When the reaction Hf(NMe2)4 → Hf(NMe2)3* + NMe2* (Hf(NMe2)4 = tetrakis(dimethylamido)hafnium) at a full inhibitor layer of butylphosphonic acid (bound by BuPO3H2 → PC4H10O3* + ½ H2; 5.4 per nm²) on bare Cu(111) (1.48 nm² cell, gas at 10 Pa) is calculated with transition-state theory on r2SCAN+rVV10 (remark: not checked against measurements; a surface atom is drawn up, over an unknown barrier; from a constrained structure, not a true saddle; its electronic state is in doubt; with estimated vibrations), the log10 of the prefactor of the reaction from the adsorbed state in s⁻¹ (250 °C) is 9.9 and the log10 of the rate constant of the reaction from the adsorbed state in s⁻¹ (250 °C) is -30.7.
When an oxygen divacancy in low quartz (silicon(IV) oxide) (charge -1, spin 1/2, about C2 symmetry, nucleus: Si with 3 O at 1.66 to 1.68 Å and 1 Si at 2.53 Å, 2.53 Å from the atom with the most spin, mean of 2 alike) is calculated with HSE06, the net spin on the atom (in its Voronoi cell) is 0.204 electrons, the net s spin on the atom (in its PAW sphere) is 0.056 electrons, the net p spin on the atom (in its PAW sphere) is 0.046 electrons and the net d spin on the atom (in its PAW sphere) is 0.006 electrons.
We ran rev-vdW-DF2 on MeNH2 adsorbed on Ru(0001), with a full layer of H in fcc hollows (coverage 0.99 per nm², intact) (remark: not checked against measurements) and found that its adsorption energy (negative if bound) is -0.53 eV.
We ran r2SCAN+rVV10 on a free-standing (11-20) film of 5 cation layers cut from hexagonal (P-3m1) La2O3 (indexed on a 3.9 × 3.9 × 6.1 Å cell, bare) (remark: not checked against measurements) and found that its spacing between cation layers 1 and 2 (counted from the surface, mean of both faces) is 1.861 Å and its spacing between cation layers 2 and 3 (counted from the surface, mean of both faces) is 2.005 Å.
We ran r2SCAN with HSE06 band edges on B on Zn's site in ZnInGaO4 (R3m) (in the growth that favours it most, with chemical potentials relative to the elements of -2.19 eV for B and -0.21 eV for Zn) (remark: not checked against measurements) and found that its formation energy with Fermi level at valence band top (charge +1) is -1.26 eV and its formation energy with Fermi level in mid gap is 0.26 eV.
When the gas-phase oxidative addition Ru(chd)(CO)2 + SiH2Cl2 → Ru(SiH2Cl)(chd)Cl(CO)2 (chd: 1,3-cyclohexadiene) is calculated with r2SCAN-D4//ωB97X-D3(BJ) (remark: the same calculation in ωB97M-V missed its lab check on transition metals' reaction enthalpies), the reaction enthalpy at 298 K is -53.0 kJ/mol.
We ran ωB97M-V//ωB97X-D3(BJ) on the gas-phase dissociation InBr3(OMe2)⁺ → InBr3⁺ + Me2O (remark: not checked against measurements) and found that its dissociation energy at 0 K is 1.74 eV.
We ran r2SCAN+rVV10 on single Mo atom on freestanding 1H-WSe2 monolayer with an Se divacancy formed by removing the top and bottom Se atoms of one column (remark: not checked against measurements; assumes that the spin changes freely; leaving the opening costs more) and found that its barrier to pass through the sheet from where it lands is 1.86 eV.
We ran HSE06 on LiBaGe2 (Pnma) (r2SCAN structure, axes b < a < c) and found that its mean Fermi velocity is 7.39 ×10⁵ m/s.
When the aqueous cleavage of the Ti-N bond of Ti(OH)3-NHTi(OH)3 (a cluster model of the oxidised surface of a nitride of Ti) by HCl (3 further explicit waters, etchant at 1 mol/L, its parts already together, a path on which the metal first binds the new group) is calculated with ωB97M-V/SMD//B3LYP-D4 (remark: this method missed its lab check; includes the metal's uptake of water; the metal may hold too few waters; forms with a further bridge, which can be much lower, were left out), the Gibbs energy of the reactant complex relative to the separated reactants (25 °C) is -44.6 kJ/mol, the Gibbs energy of the intermediate relative to the separated reactants (with the bond whole and a new group other than water on the metal, 25 °C) is -45.4 kJ/mol, the Gibbs energy of the second transition state relative to the separated reactants (Ti-N breaks, 25 °C) is -28.7 kJ/mol and the Gibbs energy of the product complex relative to the separated reactants (25 °C) is -100.4 kJ/mol.
When the NV center in diamond (carbon) (charge -2, spin 1/2, about Cs symmetry, nucleus: C with 4 C at 1.49 to 1.55 Å, 1.49 Å from the atom with the most spin, mean of 2 alike) is calculated with HSE06, the isotropic ¹³C hyperfine coupling a is -15.7 MHz, the axial ¹³C hyperfine coupling b (A∥ = a + 2b) is 0.82 MHz, the net spin on the atom (in its Voronoi cell) is -0.006 electrons, the net s spin on the atom (in its PAW sphere) is -0.002 electrons and the net p spin on the atom (in its PAW sphere) is -0.010 electrons.
We ran HSE06-D3//r2SCAN+rVV10 on Ti(OiPr)4 adsorbed on hydroxylated monoclinic HfO2(-111), with 2.3 terminal OH, 2.3 bridging OH and 2.3 H2O per nm² (coverage 0.57 per nm², intact) (remark: not checked against measurements; a bond of the surface opens) and found that its adsorption energy (negative if bound) is -2.58 eV.
When the reaction Ta((CH3)3CN)N* → TaN* + (CH3)3CN* on N-terminated ε-TaN(10-11) is calculated with r2SCAN+rVV10//rev-vdW-DF2 (remark: this method puts whole depositions too far uphill), the reaction energy (each species adsorbed separately) is -0.18 eV.
We ran r2SCAN on Mg at the Si position adjacent to a H interstitial defect in beta-trisilicon tetranitride (charge 0, Cs symmetry, local vibrational mode: the 2nd highest of 3 found about its light atoms, a bend or wag of H across its bond to N) (remark: may lie within the host's longitudinal optical band) and found that its harmonic wavenumber is 1152 cm-1 and its harmonic wavenumber (¹⁵N in place of ¹⁴N at an N 1.03 Å from the defect's H) is 1146 cm-1.
We ran B2GP-PLYP-D3(BJ)//ωB97X-D3(BJ) on the gas-phase dissociation BH2Ph → BH2 + Ph (remark: not checked against measurements) and found that its bond dissociation energy at 0 K is 5.12 eV.
We ran ωB97X-D3(BJ) on gaseous NbFCl4⁻ (doublet, anion of: tetrachlorofluoroniobium) and found that its Hirshfeld charge on the Nb atom is 0.62 e, its Hirshfeld charge on the F atom is -0.26 e, its least positive Hirshfeld charge on one Cl atom is -0.39 e, its most positive Hirshfeld charge on one Cl atom is -0.29 e, its Hirshfeld spin population on the Nb atom is 0.81 and its Hirshfeld spin population on the F atom is 0.00.
We ran PBEsol on Mo (Im-3m) (remark: not checked against measurements) and found that its product ρλ of resistivity and mean free path (constant mean free path) is 5.86 ×10⁻¹⁶ Ω m².
We ran PBE0-D3(BJ)//ωB97X-D3(BJ) on the gas-phase dissociative ionization e⁻ + SiHMe → SiH + CH3⁺ + 2 e⁻ (remark: not checked against measurements) and found that its thermochemical threshold energy at 0 K is 13.04 eV.
When intact adsorbed HfCl4 on Si0.5Ge0.5(100)-(2×1) with the dangling bond of every dimer atom saturated by one H (coverage 0.82 per nm²) is calculated with r2SCAN on r2SCAN+rVV10 geometries (remark: one random arrangement of the alloy), the shift of the vacuum level by the adsorbate (relative to the adsorbate-free surface) is 0.42 eV.
When HfCl4 adsorbed on amorphous MoO3 with an OH density of 4.1 nm⁻², as a model of native Mo oxide (1.46 nm² cell) is calculated with HSE06-D3(BJ)//r2SCAN+rVV10 (remark: not checked against measurements; one patch of a glass that a learned potential made), the molecular adsorption energy (negative if bound) is -1.10 eV.
We ran ωB97M-V without VV10//ωB97X-D3(BJ) on gaseous CH2SH (name: sulfanylmethyl radical) and found that its dipole moment is 0.82 D.
We ran HSE06 on r2SCAN geometries on an O atom (bonded to 3 In; to 3 In and 1 Zn without the defect; 2.56 Å from the defect) at an O vacancy (charge +2; the missing O was bonded to 3 In and 1 Zn; nearest metals In at 2.3 Å, In at 2.4 Å, In at 2.4 Å, Zn at 2.7 Å and Ga at 3.6 Å) in amorphous multicomponent oxide with In, Ga and Zn cations in a mole ratio of 4:1:1 (remark: such values missed their lab check; a learned potential made the glass; includes a lasting rearrangement of the glass) and found that its quadrupole coupling C_Q of ¹⁷O is 5.73 MHz.
We ran rev-vdW-DF2 on the reaction Rh(C2H4)2(acac)(g) + 1/2 CH3CH2OH(g) → Rh(s) + 3/2 CH2CO(g) + 2 C2H4(g) + C2H2(g) + CO(g) + 5/2 H2(g) (acac: acetylacetonate) (remark: this method missed its lab check, putting depositions too far uphill) and found that its electronic reaction energy is 6.83 eV, its reaction free energy with each gas at 1 bar (200 °C) is 1.28 eV, its reaction free energy with each gas at 1 bar (300 °C) is 0.32 eV and its reaction free energy with each gas at 1 bar (400 °C) is -0.65 eV.
We ran ωB97M-V//ωB97X-D3(BJ) on the splitting of CaI(g) into atomic calcium and atomic iodine (remark: not checked against measurements) and found that its bond dissociation energy at 0 K is 2.59 eV.